Calculated properties

With HSE06 + spin-orbit coupling, we obtain for the interface of ZnSe with Ge on a (110) ZnSe substrate a valence band offset (ZnSe relative to Ge) of -1.56 eV, a calculated bandgap of ZnSe of 2.32 eV and a calculated bandgap of Ge of 0.713 eV. When the interface of Ge with ZnSe is measured, the valence band offset is 1.52 eV (Ge's edge is the higher).